Simulation summary

Formula  Symmetry  Functional  Remark  Highest Γ-point phonon frequency [cm⁻¹]
Ba₂NbO₄  I4/mmm  HSE06  without LO-TO splitting  520